| Compound | Space group | Case | Method | HSE06-BTE average phonon linewidth normalized by frequency at 200 K [%] | Wave-like tunneling fraction of κ_L at 200 K from the Boltzmann transport equation with HSE06 [%] |
|---|---|---|---|---|---|
| α-CuMoO4 | P-1 | temperature: 200 | Boltzmann equation in the hybrid HSE06 | 3.54 | 23.91 |